Li2CdSnS4 (I-42m), -3% biaxial strain in the (001) plane | r2SCAN | lattice constant a 5.493 Å | lattice constant c 11.76 Å | density 3.494 g/cm³ | mean distance to the nearest neighbour 2.418 Å | shortest distance from Li to its first shell of neighbours 2.411 Å | longest distance from Li to its first shell of neighbours 2.411 Å
BaPtCd₃ (I4mm) | BLYP (remark: without LO-TO splitting) | highest zone-center phonon frequency 127 cm⁻¹
Na₂GeBr₂Cl₂ (Cmmm), +3% [010] uniaxial strain | PBE0 | theoretical band gap 4.37 eV
TaWMo2C4 (P2/m) | PET-OMat-S (machine-learned potential) | bulk modulus 324 GPa